Simulation summary

## BaCa3Rh6Cu2 (R3m), -3.6% uniaxial strain along [0001], other dimensions held
optB88-vdW results
density of states within about 0.4 eV of the Fermi level: 0.896 states/eV per atom

## ordered Mg0.5Cd0.5GeAs2 (P1)
r2SCAN meta-GGA results
calculated smallest direct gap: 0.672 eV

## yttrium aluminum silicide (Y2AlSi) (Amm2)
optB86b-vdW results
density of states within about 0.2 eV of the Fermi level: 0.691 states/eV per atom
mean Fermi velocity: 3.045 10⁵ m/s

## intermetallic Ni3ZnAg2Cu9 (Cm)
HISS results
calculated band gap: 0.00 eV

## orthorhombic CaZrO3 (Pnma), at 4 GPa
GW (G0W0 from HSE06) results
calculated smallest direct gap: 6.371 eV

## rubidium potassium niobium oxide (Rb2KNb3O9) (P3m1), at 3 GPa
HSE06 hybrid DFT results
volume: 13.0 Å³/atom

## Br1 Cu1 I1 Na1 (P3m1)
GGA-PBEsol results
lowest optical phonon at the zone centre (negative if imaginary): 29.89 cm⁻¹

## HgMg2S2Te (P3m1), +1% uniaxial strain along [0001]
revTPSS results
energy relative to the unstrained cell: 0.459 meV/atom
uniaxial stress, positive in tension: 0.556 GPa